Q: What does LDA on r2SCAN+rVV10 geometries give for a free-standing (001) slab of polar orthorhombic (Pca21) ZrO2 with 6 cation layers (polar axis c, with 2 H2O taken up on each face and 1 × (H⁺ taken off on the positive face and H⁺ added on the negative face) per 27 Å² cell) (remark: not checked against measurements; sensitive to the arrangement of H)?
A: The vacuum level difference between the polar faces (positive minus negative) is 0.46 eV.

Task: estimate the harmonic transition-state theory on RPBE//rev-vdW-DF2 result for the dissociation of adsorbed Si2H6 into adsorbed SiH3SiH2 and H on the Si-terminated C54-TiSi2(111) surface precovered with 4.4 CH3CH(CH3)O/nm² (1.36 nm² cell) (remark: the surface itself rearranges; the layer rearranges into a lower form than its reference; an adsorbed state may be short-lived; the layer has a lower arrangement that the search missed; counts from the reactant's rearranged layer; the top may be too high, as its layer is in a higher form than the reactant's; the search may have missed a lower arrangement of the layer; the barrier may be far too high, as the top wasn't joined to the reactant; no saddle, as the path falls straight to the products; further bonds break past the saddle; the reactant is unbound in this method, so this means little).
Answer: base-10 logarithm of the forward reaction rate constant in s⁻¹ at 200 °C -9.5, base-10 logarithm of the forward reaction rate constant in s⁻¹ at 300 °C -6.3 and base-10 logarithm of the forward reaction rate constant in s⁻¹ at 400 °C -4.1

Q: What does LAK + Boltzmann transport with a constant mean free path give for Ag4 Lu1 [I4/m] (r2SCAN structure) (remark: not checked against measurements)?
A: The orbital MR (B ⊥ I, Bλ = 100 T nm, three-axis average) is 1.1 %, the orbital MR (B ⊥ I, Bλ = 1000 T nm, three-axis average) is 32 %, the three-axis-averaged longitudinal orbital magnetoresistance at Bλ = 100 T·nm is 0.70 % and the three-axis-averaged longitudinal orbital magnetoresistance at Bλ = 1000 T·nm is 18 %.

Q: What does scalar-relativistic r2SCAN give for a single gas-phase pair of neutral S and Sn atoms (lowest electronic state found)?
A: The HOMO energy at 1.2 Å is -4.28 eV, the HOMO energy at 1.3 Å is -4.61 eV, the HOMO energy at 1.4 Å is -4.96 eV, the HOMO energy at 1.5 Å is -5.31 eV, the HOMO energy at 1.6 Å is -5.63 eV and the HOMO energy at 1.8 Å is -6.17 eV.

Q: What does rev-vdW-DF2 give for Rh single atom + V_S(top) + V_S(bottom), same column, in free-standing 1H-NbS2 monolayer (where it lands) (remark: the same calculation in r2SCAN+rVV10 missed its lab check)?
A: The vertical distance from the sheet midplane is 1.17 Å.

Task: estimate the PBE0-D3(BJ)/SMD//B3LYP-D4 result for the reaction of the OH⁻ anion with GeCl(OH)2–OGeH3 (model compound for GeO2) that cleaves the Ge–O linkage in water (3 further explicit waters, etchant at 1 mol/L, associative path) (remark: this method missed its lab check).
Answer: Gibbs energy change ΔG for forming the prereaction complex from the separated reactants at 25 °C -17.4 kJ mol⁻¹, first transition-state Gibbs energy referenced to infinitely separated reactants (germanium–oxygen bond formation and 2 hydrogen transfers, 25 °C) 18.1 kJ mol⁻¹, G(first intermediate, adduct) − G(separated reactants) at 25 °C -38.9 kJ mol⁻¹, ΔG(separated reactants → TS2) at 25 °C with 2 H transfers in TS2 12.6 kJ mol⁻¹, G(INT2, adduct) − G(separated reactants) at 25 °C 10.4 kJ mol⁻¹ and Gibbs free energy of TS3 (Ge-O bond cleavage) relative to the separated reactants at 25 °C 17.6 kJ mol⁻¹

Task: estimate the HSE06-D3(BJ)//r2SCAN+rVV10 result for the reaction H* + H* → H2(g) (recombinative desorption) at the two atoms of one dimer (Si-H and Ge-H) on otherwise bare Si(001)-(2×1) (2.36 nm² cell) (remark: r2SCAN+rVV10 missed its lab check on barriers; a higher saddle may lie on the way; other bonds change too; the surface rearranged as it relaxed).
Answer: activation energy Ea 2.03 eV and reverse activation barrier measured from the adsorbed final state 0.52 eV

Task: estimate the RPBE result for N at the coincidence interface of Ir(111) with cubic (3C) SiC(111) terminated by Si (one solute atom per 0.77 nm², matched at 4:3 surface cells, rotated by 30°, SiC strained by 1.9% and 1.9%) (remark: the same calculation in r2SCAN missed its lab check; an idealized interface, with no sites tried inside the SiC; the conductor would break within itself first; includes a transfer of charge that parted faces wouldn't have).
Answer: ΔW_sep per solute atom (Rice-Wang), solute on the SiC fracture surface, negative for embrittlement -2.29 eV

Q: What does a collision-limit estimate on PBE0-D3(BJ) give for the gas-phase reaction ZrCl3I → ZrCl2I + Cl (remark: not checked against measurements)?
A: The common logarithm of an upper bound on the high-pressure-limit rate constant in s⁻¹ at 200 °C is -34.9, the common logarithm of an upper bound on the high-pressure-limit rate constant in s⁻¹ at 300 °C is -25.8 and the common logarithm of an upper bound on the high-pressure-limit rate constant in s⁻¹ at 400 °C is -19.4.

Task: estimate the B3LYP-D4/C-PCM result for the first intermediate in the aqueous oxidation of the Si-Si bond of SiH2F-SiH3 (a cluster model of silicon) by HO2⁻ (3 further explicit waters, etchant at 1 mol/L, multistep oxidation; at this point: adduct).
Answer: Si–Si(leaving group) distance 2.355 Å, internuclear separation R(Si–O) of the new bond 2.059 Å and angle between the newly formed bond and the leaving-group bond 89 deg

Q: What does CCSD(T)//ωB97X-D3(BJ) give for the gas-phase dissociative electron attachment e⁻ + ZnMeCl → ZnCl⁻ + CH3 (remark: not checked against measurements)?
A: The thermochemical threshold Eth(0 K) is 1.15 eV.

Q: What does B2GP-PLYP-D3(BJ)//ωB97X-D3(BJ) give for the gas-phase ion-pair formation e⁻ + SnOBr → SnO⁺ + Br⁻ + e⁻ (remark: not checked against measurements)?
A: The thermochemical threshold Eth(0 K) is 7.68 eV.

Q: What does ωB97X-D3(BJ) give for gaseous VO2Cl⁺ (doublet, cation of: chlorodioxovanadium)?
A: The Hirshfeld partial charge on vanadium is 0.96 e, the least positive Hirshfeld charge at a single O center is -0.07 e, the highest net charge on an individual oxygen atom from Hirshfeld population analysis is 0.01 e, the Hirshfeld partial charge on chlorine is 0.10 e, the Hirshfeld spin population on the V atom is -0.26 and the minimum Hirshfeld atomic spin population ρs(O) is 0.32.

Q: What does ωB97M(2)//PBE0-D3(BJ) give for the gas-phase reaction Al(CH3)2Cl → Al(CH2)Cl + CH4 (remark: the same calculation in ωB97M-V missed its lab check on main-group barriers)?
A: The activation enthalpy ΔH‡ at 298 K, one step is 344.7 kJ mol⁻¹.

Task: estimate the DFT (LDA) result for a rutile TiO2 supercell (8 formula units) with 2 In and 2 Ta substituting for Ti atoms (lowest arrangement found, stress-free, space group Ima2, the ideal rutile cell's axes a ≤ b) (remark: the same calculation in PBEsol on the r2SCAN+rVV10 structure missed its lab check).
Answer: ion-clamped dielectric constant in the a direction 6.07, electronic dielectric constant ε∞ along b 6.07 and optical-frequency dielectric constant for E ∥ c 6.71

Task: estimate the HSE06 on r2SCAN geometries result for B1 N1 [F-43m] (in shear on (111) along [11-2], other stresses relaxed) (remark: on a coarse k-mesh that may miss the band edges).
Answer: energy gap Eg at the strain of maximum r2SCAN stress 1.99 eV

Q: What does ωB97X-D3(BJ) give for the product complex of the gas-phase protolysis CoCp(CO)2 + HI → CoI(CO)2 + CpH (singlet)?
A: The interatomic distance R(Co-C) for the bond cleaved during the reaction is 2.01 Å, the Mayer bond order for the cobalt–carbon bond that undergoes cleavage in the reaction is 2.49, the interatomic distance R(H-I) for the bond cleaved during the reaction is 2.87 Å, the Mayer bond order for the hydrogen–iodine bond that undergoes cleavage in the reaction is 0.00, the distance between the Co and I atoms that become bonded in the reaction is 2.56 Å and the Mayer bond order (MBO) of the Co–I bond created during the reaction is 0.83.

Q: What does B3LYP-D4/C-PCM give for the intermediate in the aqueous cleavage of the Si-O bond of SiH2(OH)-OSiH3 (a cluster model of hydrogen silsesquioxane) by water (helped by H3PO4) (3 further explicit waters, etchant at 1 mol/L, associative path; at this point: adduct)?
A: The Si–O distance to the leaving group is 1.717 Å.

Task: estimate the r2SCAN ΔSCF on r2SCAN+rVV10 geometries result for a Si atom (bonded to N and 3 C) of intact adsorbed SiMe3(NMe2) on hydroxyl-covered monoclinic HfO2(-111) with OH densities of 2.3 nm⁻² (terminal) and 2.3 nm⁻² (bridging) (coverage 0.76 per nm²) (remark: its lab check passed, but had no case like this).
Answer: EB(Si 2p3/2) (adsorbate-free surface E_vac = 0, calibrated to one experimental line) 105.92 eV

Q: What does r2SCAN+rVV10 give for bis(ethylcyclopentadienyl)ruthenium adsorbed on a full inhibitor layer of benzotriazole (bound by benzotriazole + NH2* → C6H4N3* + NH3; 3.4 per nm²), less one molecule per cell, on amorphous Si3N4 surface with 4.3 NH2 nm⁻² and 4.3 NH nm⁻² (1.16 nm² cell) (remark: one patch of a glass that a learned potential made; the slab has a lower form)?
A: The shortest Ru–H distance between the molecule and an inhibitor (Ru in the molecule, H in the inhibitor) is 2.96 Å, the vertical distance of the precursor's Ru above the undisturbed layer's highest heavy atom is -1.2 Å and the net molecular charge in the adsorbed state (Bader partitioning) is 0.01 e.

Q: What does r2SCAN on r2SCAN+rVV10 geometries give for a free-standing (110) slab of polar orthorhombic (Pca21) Hf0.5Zr0.5O2 with 8 cation layers (polar axis c, Hf and Zr in alternate planes, with 3 HCl taken up on each face per 37 Å² cell) (remark: not checked against measurements)?
A: The surface energy (mean of both faces, relative to the crystal and free HCl at 0 K) is -0.31 J/m², the E_rel w.r.t. monoclinic P21/c bulk and HCl(g) at 0 K is -33.6 meV per cation, the E(parent bulk) − E(monoclinic P21/c bulk) is 55.3 meV per cation and the ΔE_ads per HCl vs. the bare slab (exothermic if negative) is -1.556 eV.

Task: estimate the HSE06 on r2SCAN geometries result for an H atom (neighbours In at 1.89 Å (which has 5 O), In at 2.00 Å (5 O), In at 2.18 Å (5 O); nearest O at 2.51 and 2.53 Å) at interstitial H (charge -1; as H on metal; nearest metals In at 1.9 Å, In at 2.0 Å, In at 2.2 Å, Zn at 2.9 Å and In at 3.5 Å) in amorphous phase of In-Ga-Zn-O with 5:1:6 cation stoichiometry (remark: such values missed their lab check, which had only other elements; a learned potential made the glass; usually not the lowest form at this charge; includes a lasting rearrangement of the glass).
Answer: ²H C_Q 0.050 MHz and quadrupolar asymmetry parameter ηQ 0.65

Q: What does r2SCAN+rVV10//rev-vdW-DF2 give for the reaction AlH2(Cp)* → AlH(Cp)* + H* on Al/Rh-terminated RhAl(110) (remark: the same calculation in rev-vdW-DF2 missed its lab check)?
A: The activation barrier relative to the adsorbed reactant is 0.05 eV and the saddle-point energy with respect to the gaseous reactant is -3.76 eV.

Q: What does r2SCAN+rVV10 give for polar orthorhombic (Pca21) ZrO2 with Ge on 6.25% of the cation sites ((001) film at -1% biaxial strain, one quasi-random Zr30Ge2O64 cell, single domain, axis 1 the long one and 3 along the polarization as counted from fluorite)?
A: The clamped-ion e33 is 0.62 C m⁻², the e33, ionic part is -2.24 C m⁻² and the clamped-ion elastic constant C33 is 443 GPa.